Relaxed structures from a DFT study of a C vacancy near the interface of Al2O3 on 4H-SiC(0001)

They can include metastable forms and reference structures, such as a clean host or a free molecule. Learned potentials proposed many of the starting structures, and made any amorphous part.

A periodic cell (Al100C149H8O162Si150), relaxed in HSE06:
569
Lattice="10.6706 11.0892 0 -11.5242 11.0892 0 0.2194 0.2714 24.2736" pbc="T T T"
C -3.342 11.871 0.138
C 7.761 11.896 0.129
C -3.782 3.745 0.227
C -4.609 6.649 0.239
C 3.461 7.519 0.231
C 0.444 8.202 0.21
C -5.505 9.616 0.197
C 5.604 9.632 0.171
C -1.197 14.166 0.229
C -4.203 14.827 0.218
C -7.233 15.522 0.178
C 3.856 15.523 0.186
C -5.019 17.744 0.212
C 0.015 19.299 0.212
C 0.063 0.104 0.299
C -0.763 3.107 0.272
C -7.666 7.514 0.288
C -2.407 8.893 0.292
C -8.505 10.478 0.279
C 2.592 10.475 0.259
C -0.371 11.174 0.295
C -6.345 12.598 0.326
C 4.751 12.606 0.32
C -2.834 20.007 0.253
C 2.22 2.336 0.378
C 1.304 5.241 0.372
C 1.788 13.421 0.373
C 0.866 16.322 0.37
C -2.054 17.067 0.428
C -1.63 5.977 0.463
Si 4.762 6.189 0.748
Si -2.483 2.53 0.812
Si -6.358 6.187 0.778
Si 1.743 7.022 0.821
Si -4.196 8.389 0.815
Si 6.908 8.403 0.783
Si -5.036 11.343 0.818
Si 6.069 11.358 0.804
Si -2.914 13.599 0.8
Si -5.91 14.351 0.848
Si 0.465 1.853 0.909
Si -3.363 5.445 0.922
Si -7.174 9.206 0.914
Si 3.939 9.213 0.879
Si -10.22 9.904 0.889
Si 0.877 9.895 0.88
Si -2.091 10.665 0.877
Si 9.008 10.688 0.861
Si 0.033 12.923 0.888
Si 5.182 14.356 0.855
Si -3.781 16.533 0.9
Si 1.278 18.103 0.874
Si 2.643 4.053 1.003
Si -1.153 7.68 1.038
Si -8.031 12.159 0.992
Si 3.065 12.157 0.98
Si 2.209 15.14 1.006
Si -1.604 18.79 0.991
Si -0.371 4.771 1.109
Si -0.813 15.825 1.058
C -2.488 2.538 2.74
C -6.366 6.221 2.715
C 4.779 6.223 2.68
C 1.852 6.993 2.69
C -4.179 8.422 2.731
C 6.923 8.441 2.704
C 3.924 9.22 2.749
C -5.052 11.373 2.736
C 6.056 11.395 2.722
C -2.92 13.596 2.732
C 0.496 1.826 2.804
C 2.625 4.026 2.846
C -3.366 5.467 2.804
C -7.206 9.202 2.787
C -10.182 9.934 2.782
C 0.919 9.92 2.768
C -2.065 10.643 2.778
C 9.03 10.678 2.759
C -8.05 12.147 2.835
C 3.046 12.143 2.825
C 0.063 12.884 2.781
C -5.915 14.351 2.752
C 5.174 14.356 2.758
C -3.776 16.553 2.785
C 1.321 18.057 2.78
C -1.637 18.798 2.844
C -1.162 7.67 2.92
C 2.187 15.11 2.851
C -0.803 15.825 2.888
C -0.348 4.799 2.965
Si 5.205 7.95 3.337
Si -1.225 1.315 3.405
Si -5.088 4.992 3.397
Si 3.101 5.758 3.369
Si -2.924 7.185 3.433
Si -5.913 7.941 3.369
Si -8.914 8.694 3.416
Si 2.23 8.714 3.362
Si -0.782 9.411 3.447
Si -3.779 10.146 3.39
Si 7.324 10.166 3.373
Si -6.755 10.907 3.421
Si 4.358 10.919 3.402
Si 1.328 11.638 3.415
Si -9.77 11.66 3.429
Si -1.652 12.371 3.401
Si -4.63 13.106 3.368
Si 6.47 13.123 3.372
Si -7.609 13.878 3.435
Si 3.481 13.873 3.436
Si -2.521 15.311 3.432
Si -5.486 16.078 3.378
Si 2.613 16.846 3.421
Si -3.356 18.289 3.402
Si -1.223 20.535 3.42
Si 0.914 3.542 3.493
Si -2.095 4.252 3.459
Si 0.262 6.535 3.549
Si 0.482 14.591 3.463
Si -0.367 17.565 3.463
C 5.187 7.948 5.248
C -1.24 1.313 5.303
C -2.171 4.223 5.333
C 3.085 5.734 5.257
C -3.019 7.18 5.314
C -5.951 7.944 5.278
C -8.929 8.697 5.309
C 2.215 8.708 5.25
C -0.791 9.307 5.332
C -3.798 10.141 5.288
C 7.309 10.162 5.273
C -6.783 10.907 5.306
C 4.325 10.905 5.287
C 1.314 11.617 5.303
C -9.786 11.68 5.316
C -1.657 12.342 5.301
C -4.65 13.108 5.276
C 6.433 13.107 5.279
C -7.641 13.875 5.317
C 3.452 13.852 5.317
C 0.473 14.582 5.337
C -2.517 15.312 5.317
C -5.494 16.078 5.275
C 5.544 16.069 5.294
C 2.593 16.827 5.313
C -0.38 17.555 5.337
C -3.365 18.291 5.293
C -1.234 20.532 5.306
C 0.855 3.622 5.365
Si 1.753 6.958 5.715
Si 0.451 1.839 5.949
Si 2.603 4.038 5.931
Si -3.438 5.464 5.938
Si 4.767 6.23 5.899
Si -4.256 8.433 5.931
Si 6.881 8.439 5.905
Si -7.219 9.181 5.927
Si 3.908 9.177 5.895
Si -10.204 9.937 5.934
Si 0.904 9.878 5.922
Si -2.085 10.597 5.929
Si 9.006 10.669 5.919
Si -5.072 11.385 5.918
Si 6.023 11.386 5.91
Si -8.067 12.147 5.928
Si 3.026 12.12 5.918
Si 0.044 12.851 5.937
Si -2.948 13.585 5.926
Si 8.122 13.596 5.939
Si 5.159 14.343 5.923
Si -5.919 14.358 5.913
Si 2.177 15.092 5.939
Si -0.811 15.821 5.944
Si -3.793 16.563 5.917
Si 4.293 17.315 5.931
Si 1.32 18.057 5.947
Si -1.664 18.799 5.925
Si -0.551 4.855 6.017
Si -1.316 7.516 5.997
C 1.68 6.927 7.687
C 0.464 1.788 7.827
C 2.601 4.012 7.813
C -3.394 5.48 7.821
C 4.734 6.223 7.785
C -4.252 8.433 7.818
C 6.862 8.435 7.791
C -7.225 9.179 7.821
C 3.872 9.168 7.786
C 0.897 9.889 7.803
C -2.103 10.644 7.808
C 8.994 10.662 7.803
C -5.089 11.383 7.802
C 6.003 11.376 7.795
C -8.071 12.14 7.809
C 3.023 12.125 7.801
C 0.043 12.855 7.818
C -2.961 13.6 7.813
C 8.121 13.6 7.826
C -5.921 14.36 7.799
C 5.165 14.351 7.81
C 2.174 15.088 7.824
C -0.817 15.822 7.825
C -3.798 16.574 7.797
C 4.3 17.312 7.821
C 1.318 18.041 7.83
C -1.67 18.798 7.801
C 0.47 21.002 7.816
C -0.429 4.727 7.876
C -1.279 7.689 7.851
Si 2.179 2.285 8.444
Si 4.315 4.498 8.424
Si 1.296 5.223 8.428
Si 3.418 7.438 8.374
Si 0.444 8.161 8.417
Si 8.565 8.933 8.432
Si 5.578 9.651 8.443
Si 2.595 10.404 8.436
Si -0.385 11.12 8.428
Si -3.393 11.873 8.438
Si 7.694 11.871 8.443
Si -6.357 12.632 8.421
Si 4.733 12.62 8.421
Si 1.753 13.358 8.444
Si -1.25 14.086 8.432
Si -4.219 14.865 8.449
Si 3.883 15.581 8.443
Si -2.096 17.076 8.439
Si -5.079 17.8 8.437
Si 0.034 19.272 8.45
Si -0.815 22.228 8.433
Si -0.841 2.992 8.455
Si -1.698 5.977 8.489
Si -4.664 6.707 8.468
Si -2.55 8.929 8.454
Si -5.519 9.663 8.465
Si -8.5 10.42 8.453
Si 6.862 14.859 8.466
Si 0.89 16.313 8.461
Si 3.021 18.542 8.458
C -0.849 2.977 10.332
C 1.307 5.207 10.343
C -1.671 5.997 10.346
C 3.415 7.436 10.286
C 0.464 8.153 10.318
C -2.549 8.938 10.328
C 8.555 8.938 10.309
C 5.561 9.643 10.345
C 2.592 10.421 10.34
C -0.384 11.109 10.308
C -3.419 11.871 10.334
C 7.67 11.864 10.337
C -6.359 12.645 10.292
C 4.733 12.635 10.292
C -1.265 14.073 10.31
C -7.208 15.578 10.317
C 3.887 15.574 10.336
C -2.082 17.093 10.309
C -5.078 17.794 10.32
C 0.041 19.256 10.342
C -0.812 22.208 10.314
C 2.184 2.286 10.352
C -4.653 6.703 10.353
C -5.529 9.657 10.37
C -8.502 10.431 10.356
C 1.758 13.365 10.354
C -4.211 14.89 10.364
C 6.878 14.884 10.38
C 0.887 16.294 10.367
C 3.012 18.536 10.354
Si 0.461 1.76 10.903
Si 2.613 4.01 10.932
Si -0.428 4.721 10.944
Si 4.736 6.227 10.902
Si 1.731 6.916 10.944
Si 3.849 9.153 10.923
Si 0.891 9.871 10.932
Si -2.114 10.655 10.905
Si 8.982 10.655 10.902
Si 0.034 12.844 10.892
Si -2.98 13.593 10.893
Si 8.106 13.585 10.906
Si 5.18 14.348 10.92
Si -5.911 14.36 10.911
Si 2.185 15.089 10.947
Si -0.854 15.814 10.936
Si 4.315 17.308 10.947
Si 0.466 20.974 10.948
Si -1.259 7.722 10.958
Si -4.243 8.422 11.008
Si 6.855 8.419 10.983
Si -7.238 9.17 10.956
Si -5.135 11.387 10.976
Si 5.953 11.368 10.97
Si 3.048 12.149 10.954
Si -8.047 12.162 10.954
Si -3.756 16.639 11.025
Si 1.309 18.011 10.966
Si -1.683 18.815 10.954
Si -3.336 5.54 11.055
H 0.501 1.706 12.377
H 4.687 6.232 12.392
H 0.056 12.795 12.367
H 4.278 17.279 12.438
O -0.524 4.659 12.528
O -2.028 10.737 12.537
O 9.067 10.738 12.536
O -0.974 15.746 12.517
O 2.779 4.027 12.614
O 1.831 6.875 12.606
O -1.358 7.902 12.611
O -4.2 8.286 12.605
O 6.894 8.293 12.581
O 3.72 9.23 12.581
O -7.359 9.263 12.608
O 0.873 9.67 12.576
O -5.359 11.443 12.607
O 5.722 11.394 12.595
O 3.197 12.237 12.632
O -7.898 12.257 12.63
O -3.094 13.532 12.557
O 7.992 13.527 12.567
O -5.916 14.288 12.584
O 5.178 14.276 12.591
O 2.347 15.102 12.628
O -3.554 16.82 12.649
O 1.396 17.966 12.629
O -1.791 18.995 12.606
O 0.45 20.777 12.592
O -3.117 5.711 12.681
Al -6.863 10.838 13.474
Al 4.227 10.802 13.458
Al -7.5 14.003 13.543
Al -3.428 18.523 13.542
Al -2.992 7.431 13.56
Al 2.013 8.484 13.646
Al 3.594 13.994 13.552
Al -1.736 4.101 13.669
Al -0.936 9.435 13.678
Al -1.965 12.126 13.748
Al 9.124 12.133 13.747
Al -4.623 13.449 13.744
Al -2.163 15.167 13.666
Al 1.582 19.583 13.665
Al -1.372 20.53 13.68
Al 6.474 13.469 13.766
Al 2.546 5.415 13.921
Al 2.124 16.507 13.93
O -0.78 2.613 14.137
O -1.195 13.692 14.134
O -0.626 11.112 14.408
O 10.46 11.118 14.412
O -3.355 3.778 14.594
O -2.396 8.904 14.617
O -8.382 10.144 14.595
O 2.72 10.13 14.585
O -3.571 12.115 14.599
O 7.517 12.119 14.597
O -6.389 13.046 14.63
O 4.719 13.06 14.639
O -3.786 14.861 14.579
O -2.837 19.999 14.607
O 3.927 4.391 14.722
O 2.866 7.077 14.712
O 3.504 15.483 14.725
O 2.447 18.172 14.719
O 0.484 8.791 14.767
O 0.047 19.879 14.768
Al -10.023 11.033 14.87
Al 1.082 11.026 14.873
O -9.516 12.747 14.883
O 1.589 12.742 14.889
O 1.263 4.541 14.952
O 0.838 15.628 14.954
Al 0.698 2.79 15.056
O -1.328 5.219 15.06
O -5.955 10.477 15.138
O 5.136 10.475 15.135
Al 0.278 13.876 15.06
O -1.754 16.291 15.054
O -3.464 6.824 15.248
O -3.887 17.909 15.232
Al -3.138 5.142 15.729
Al -3.562 16.228 15.716
Al -4.417 11.186 15.782
Al 6.675 11.183 15.775
Al 0.146 5.483 15.978
Al -0.284 16.569 15.976
Al -7.282 9.621 16.063
Al 3.815 9.618 16.064
Al -2.942 8.386 16.223
Al -6.788 12.466 16.239
Al 4.311 12.464 16.239
Al -3.372 19.475 16.214
Al -7.089 15.476 16.411
Al 4.012 15.477 16.412
Al 2.834 7.161 16.471
Al 2.409 18.253 16.477
O -0.139 2.394 16.642
O 0.969 6.895 16.607
Al 0.376 8.623 16.593
O -10.518 10.671 16.623
O 0.578 10.668 16.626
O -0.57 13.482 16.641
O 0.541 17.981 16.606
Al -0.053 19.711 16.594
O -6.572 8.012 16.828
O 4.523 8.005 16.817
O -8.793 8.882 16.838
O -5.304 15.462 16.755
O 5.797 15.463 16.76
O 2.306 8.883 16.85
O -3.73 10.017 16.899
O 7.366 10.019 16.889
O -5.129 12.476 16.89
O 5.969 12.471 16.893
O -7.63 11.122 17.025
O 3.464 11.121 17.024
O -7.482 13.859 17.135
O 3.617 13.86 17.13
O -1.817 19.555 17.147
O -1.387 8.465 17.154
O -2.214 5.066 17.325
O 3.245 5.533 17.258
O -2.641 16.162 17.317
O 2.822 16.624 17.257
Al 0.237 0.944 17.563
O 0.348 4.71 17.637
Al -0.196 12.034 17.562
O -0.08 15.797 17.634
O -3.802 7.453 17.723
Al -4.678 14.039 17.693
Al 6.422 14.036 17.696
O -4.233 18.544 17.708
Al -1.058 3.57 17.756
Al -1.489 14.664 17.755
Al -9.177 10.437 17.857
Al 1.915 10.444 17.862
O -2.997 13.72 18.087
O 8.104 13.716 18.09
Al -5.468 7.785 18.204
Al 5.625 7.782 18.198
Al 1.882 5.165 18.417
Al -2.463 6.47 18.37
O -9.679 12.178 18.383
O 1.412 12.19 18.378
Al 1.454 16.257 18.411
Al -2.883 17.576 18.358
O -1.441 11.236 18.547
O 9.657 11.231 18.54
O 0.584 9.059 18.633
Al -8.25 13.196 18.58
Al 2.848 13.201 18.574
O 0.16 20.159 18.628
Al -3.957 10.311 18.69
Al 7.129 10.315 18.677
O -5.537 9.481 18.898
O 5.547 9.488 18.874
Al -1.193 9.05 18.975
Al -1.621 20.167 18.973
O -0.466 2.626 19.243
O 2.371 3.552 19.208
O -0.901 13.723 19.246
O 1.948 14.643 19.201
O -8.38 9.977 19.338
O -1.279 7.23 19.425
O 2.686 10.015 19.364
Al -2.376 12.556 19.401
Al 8.726 12.551 19.402
O -5.355 14.552 19.364
O 5.739 14.551 19.364
O -1.698 18.335 19.414
O -5.734 6.462 19.52
O 5.366 6.457 19.511
O 6.947 11.902 19.549
O -6.923 12.277 19.487
O 4.174 12.282 19.477
O -2.884 9.312 19.628
O 8.197 9.31 19.612
O -4.15 11.9 19.553
O 1.699 6.429 19.691
Al -6.778 10.468 19.678
Al 4.31 10.47 19.664
O 1.277 17.52 19.68
O -2.965 5.508 19.778
Al 1.793 8.411 19.836
O -3.384 16.613 19.768
Al 1.358 19.514 19.845
Al -5.04 16.21 19.946
Al -4.624 5.115 19.956
Al 1.007 2.843 20.131
Al 0.582 13.931 20.117
Al -5.604 13.144 20.46
Al 5.496 13.137 20.456
O -7.728 8.118 20.636
O 3.413 8.141 20.57
Al -1.669 6.286 20.936
Al -2.077 17.387 20.919
O -0.873 9.693 21.004
O -1.308 20.8 20.96
Al -6.663 6.89 21.066
Al 4.441 6.902 21.063
O -10 12.461 21.051
O 1.087 12.463 21.054
O 0.678 4.177 21.218
O -1.911 12.247 21.205
O 9.196 12.25 21.205
O 0.263 15.271 21.201
Al 1.503 5.809 21.436
Al -2.57 9.186 21.433
Al 8.53 9.2 21.41
O -6.579 10.317 21.443
O 4.527 10.336 21.428
Al 1.093 16.901 21.427
O 1.391 9.035 21.531
Al -0.376 11.362 21.506
Al 10.734 11.358 21.509
O 0.947 20.204 21.529
O 3.428 5.485 21.618
O -7.101 13.649 21.614
O 3.998 13.646 21.611
O 3.005 16.559 21.612
O -0.082 6.832 21.745
O -2.815 7.399 21.718
O -0.481 17.942 21.727
O -3.209 18.5 21.719
O -4.65 5.146 21.793
O 5.77 7.881 21.825
O -4.314 13.429 21.797
O 6.781 13.431 21.795
O -5.061 16.24 21.783
O -5.366 7.871 21.867
O -1.849 4.696 22.037
Al 3.046 9.342 22.015
O -3.823 10.355 21.984
O 7.279 10.366 21.97
O -2.265 15.792 22.018
Al -8.064 9.332 22.055
Al -8.54 12.537 22.142
Al 2.561 12.541 22.129
Al -3.262 12.03 22.392
Al 7.84 12.037 22.386
Al -3.438 3.957 22.534
Al -0.01 8.523 22.536
Al -5.342 9.589 22.503
Al 5.761 9.592 22.481
Al -3.854 15.05 22.523
Al -0.423 19.619 22.532
Al -4.207 6.783 22.584
Al -7.576 15.159 22.624
Al 3.524 15.155 22.628
Al -4.611 17.88 22.559
Al -0.674 15.311 22.745
Al -0.255 4.234 22.772
O 2.756 10.966 23.029
O 3.615 8.086 23.094
O -8.325 10.969 23.053
O -2.144 20.257 23.13
O 2.616 2.822 23.196
O 1.231 5.268 23.24
O -7.556 8.065 23.153
O -1.737 9.116 23.165
O -0.056 11.44 23.156
O -11.122 11.492 23.16
O 2.189 13.909 23.192
O 0.807 16.36 23.231
H -6.152 12.86 23.506
H 4.945 12.876 23.501
H -1.345 6.3 23.649
H -1.779 17.386 23.614
